DFT results

| crystal | symmetry | lab value | theory | result |
|---|---|---|---|---|
| VInCdF6 | C2 | - | r2SCAN+U shifted to the HSE06 gap | refractive index at long wavelengths 1.62; electronic permittivity 2.63; refractive index at 589 nm 1.65; birefringence at long wavelengths 0.018; birefringence at 589 nm 0.020; Abbe number 25 |
| PmAlH6 | R-3m | - | r2SCAN shifted to the HSE06 gap | refractive index at long wavelengths 2.36; electronic permittivity 5.55; refractive index at 589 nm 2.49; birefringence at long wavelengths 0.021; birefringence at 589 nm 0.015; Abbe number 14 |
| FrBe2BO3F2 | R32 | - | r2SCAN shifted to the HSE06 gap | refractive index at long wavelengths 1.53; electronic permittivity 2.33; refractive index at 589 nm 1.54; birefringence at long wavelengths 0.039; birefringence at 589 nm 0.040; Abbe number 88 |
| C7H2AgI3O2 | P21/c | - | r2SCAN+rVV10 shifted to the HSE06 gap | refractive index at long wavelengths 2.02; electronic permittivity 4.07; refractive index at 589 nm 2.09; birefringence at long wavelengths 0.187; birefringence at 589 nm 0.213; Abbe number 18 |
| Li5NpN4 | Immm | - | r2SCAN shifted to the HSE06 gap | refractive index at long wavelengths 2.60; electronic permittivity 6.78; refractive index at 589 nm 3.12; birefringence at long wavelengths 0.549; birefringence at 589 nm 1.050; onset of direct absorption at 1 per μm 2.15 eV |
| NpInNaCl6 | P-31c | - | r2SCAN+rVV10 shifted to the HSE06 gap | refractive index at long wavelengths 1.90; electronic permittivity 3.59; refractive index at 589 nm 2.25; birefringence at long wavelengths 0.006; birefringence at 589 nm 0.032; onset of direct absorption at 1 per μm 2.16 eV |
| NbZnLaBaO6 | P1 | - | r2SCAN shifted to the HSE06 gap | refractive index at long wavelengths 2.13; electronic permittivity 4.52; refractive index at 589 nm 2.18; birefringence at long wavelengths 0.026; birefringence at 589 nm 0.027; Abbe number 32 |
| RuMnBa2O6 | C2/m | - | r2SCAN+U shifted to the HSE06 gap | refractive index at long wavelengths 2.55; electronic permittivity 6.51; refractive index at 589 nm 2.69; birefringence at long wavelengths 0.228; birefringence at 589 nm 0.651; onset of direct absorption at 1 per μm 1.46 eV |
| PdMgRbCl6 | C2 | - | r2SCAN+rVV10 shifted to the HSE06 gap | refractive index at long wavelengths 1.87; electronic permittivity 3.49; refractive index at 589 nm 1.90; birefringence at long wavelengths 0.104; birefringence at 589 nm 0.072; onset of direct absorption at 1 per μm 1.89 eV |
| C11H9Cl2NO5 | P-1 | - | r2SCAN+rVV10 shifted to the HSE06 gap | refractive index at long wavelengths 1.89; electronic permittivity 3.58; refractive index at 589 nm 2.06; birefringence at long wavelengths 0.536; birefringence at 589 nm 0.623; onset of direct absorption at 1 per μm 2.35 eV |
| C24H32N2O4 | P-1 | - | r2SCAN+rVV10 shifted to the HSE06 gap | refractive index at long wavelengths 1.88; electronic permittivity 3.54; refractive index at 589 nm 2.24; birefringence at long wavelengths 0.619; birefringence at 589 nm 1.392; onset of direct absorption at 1 per μm 1.88 eV |
| CsTl2HCl4 | Fmm2 | - | r2SCAN shifted to the HSE06 gap + spin-orbit coupling | refractive index at long wavelengths 1.96; electronic permittivity 3.82; refractive index at 589 nm 2.04; birefringence at long wavelengths 0.239; birefringence at 589 nm 0.287; onset of direct absorption at 1 per μm 3.00 eV |
| SnPbRb2Cl6 | P2_1/c | - | r2SCAN+rVV10 shifted to the HSE06 gap | refractive index at long wavelengths 1.96; electronic permittivity 3.83; refractive index at 589 nm 2.07; birefringence at long wavelengths 0.025; birefringence at 589 nm 0.023; onset of direct absorption at 1 per μm 2.78 eV |
| barium orthotitanate | I4/mmm | Ba2TiO4 (P21/c): refractive index 1.954 (at 589 nm, greatest principal value) | r2SCAN shifted to the HSE06 gap | refractive index at long wavelengths 2.11; electronic permittivity 4.46; refractive index at 589 nm 2.18; birefringence at long wavelengths 0.054; birefringence at 589 nm 0.057; Abbe number 23 |
| C21H21OP | R3 | - | r2SCAN+rVV10 shifted to the HSE06 gap | refractive index at long wavelengths 1.76; electronic permittivity 3.10; refractive index at 589 nm 1.80; birefringence at long wavelengths 0.019; birefringence at 589 nm 0.019; Abbe number 25 |
| CsCmSe2 | R-3m | - | r2SCAN+rVV10 shifted to the HSE06 gap | refractive index at long wavelengths 2.34; electronic permittivity 5.46; refractive index at 589 nm 2.51; birefringence at long wavelengths 0.116; birefringence at 589 nm 0.186; onset of direct absorption at 1 per μm 2.75 eV |
| La3SbO3 | C2/m | - | r2SCAN shifted to the HSE06 gap | refractive index at long wavelengths 2.81; electronic permittivity 7.90; refractive index at 589 nm 2.86; birefringence at long wavelengths 0.407; birefringence at 589 nm 1.182; onset of direct absorption at 1 per μm 1.48 eV |
| C34H28O16 | P-1 | - | r2SCAN+rVV10 shifted to the HSE06 gap | refractive index at long wavelengths 1.88; electronic permittivity 3.55; refractive index at 589 nm 2.01; birefringence at long wavelengths 0.579; birefringence at 589 nm 0.917; onset of direct absorption at 1 per μm 1.64 eV |
| RhCs3O3 | Cmcm | - | r2SCAN+rVV10 shifted to the HSE06 gap | refractive index at long wavelengths 1.93; electronic permittivity 3.72; refractive index at 589 nm 2.00; birefringence at long wavelengths 0.133; birefringence at 589 nm 0.149; onset of direct absorption at 1 per μm 2.66 eV |
| Zn3InAlO6 | R3m | - | r2SCAN shifted to the HSE06 gap | refractive index at long wavelengths 1.87; electronic permittivity 3.51; refractive index at 589 nm 1.92; birefringence at long wavelengths 0.010; birefringence at 589 nm 0.011; Abbe number 24 |
| Ag2SrGeS4 | Pmn2_1 | - | r2SCAN+rVV10 shifted to the HSE06 gap | refractive index at long wavelengths 2.38; electronic permittivity 5.66; refractive index at 589 nm 2.53; birefringence at long wavelengths 0.113; birefringence at 589 nm 0.120; onset of direct absorption at 1 per μm 2.83 eV |
| Ta2Ag2O3F6 | P2_12_12_1 | - | r2SCAN shifted to the HSE06 gap | refractive index at long wavelengths 1.78; electronic permittivity 3.15; refractive index at 589 nm 1.80; birefringence at long wavelengths 0.022; birefringence at 589 nm 0.025; Abbe number 37 |
| Bi2Sr4S | I4/mmm | - | r2SCAN shifted to the HSE06 gap + spin-orbit coupling | refractive index at long wavelengths 3.19; electronic permittivity 10.2; refractive index at 589 nm 3.32; birefringence at long wavelengths 0.216; birefringence at 589 nm 0.003; onset of direct absorption at 1 per μm 0.74 eV |
| PtLi4SiO6 | C2 | - | r2SCAN shifted to the HSE06 gap | refractive index at long wavelengths 2.01; electronic permittivity 4.04; refractive index at 589 nm 2.06; birefringence at long wavelengths 0.175; birefringence at 589 nm 0.200; Abbe number 28 |
| ErDyCs2Se4 | P-3m1 | - | r2SCAN+rVV10 shifted to the HSE06 gap | refractive index at long wavelengths 2.28; electronic permittivity 5.21; refractive index at 589 nm 2.42; birefringence at long wavelengths 0.061; birefringence at 589 nm 0.085; Abbe number 12 |
| Ag(C2H6N2S)(CN) | P-1 | - | r2SCAN+rVV10 shifted to the HSE06 gap | refractive index at long wavelengths 1.84; electronic permittivity 3.37; refractive index at 589 nm 1.88; birefringence at long wavelengths 0.295; birefringence at 589 nm 0.323; Abbe number 24 |
| BiGaO3 | Pnma | - | r2SCAN shifted to the HSE06 gap | refractive index at long wavelengths 2.41; electronic permittivity 5.80; refractive index at 589 nm 2.50; birefringence at long wavelengths 0.039; birefringence at 589 nm 0.044; Abbe number 20 |
| SrMnOSe | P21/m | - | r2SCAN shifted to the HSE06 gap | refractive index at long wavelengths 2.12; electronic permittivity 4.51; refractive index at 589 nm 2.23; birefringence at long wavelengths 0.112; birefringence at 589 nm 0.145; Abbe number 13 |
| Rb2SrCr2O8 | R-3m | - | r2SCAN shifted to the HSE06 gap | refractive index at long wavelengths 1.92; electronic permittivity 3.70; refractive index at 589 nm 1.98; birefringence at long wavelengths 0.003; birefringence at 589 nm 0.006; Abbe number 21 |
| CoCe2BaS5 | I4/mcm | - | r2SCAN shifted to the HSE06 gap | refractive index at long wavelengths 2.48; electronic permittivity 6.15; refractive index at 589 nm 2.76; birefringence at long wavelengths 0.087; birefringence at 589 nm 0.326; onset of direct absorption at 1 per μm 2.32 eV |
| AgFrF4 | Immm | - | r2SCAN shifted to the HSE06 gap | refractive index at long wavelengths 1.71; electronic permittivity 2.93; refractive index at 589 nm 1.75; birefringence at long wavelengths 0.305; birefringence at 589 nm 0.350; Abbe number 23 |
| Ag2CeBa2S5 | C2/m | - | r2SCAN+rVV10 shifted to the HSE06 gap | refractive index at long wavelengths 2.50; electronic permittivity 6.25; refractive index at 589 nm 2.79; birefringence at long wavelengths 0.133; birefringence at 589 nm 0.279; onset of direct absorption at 1 per μm 1.88 eV |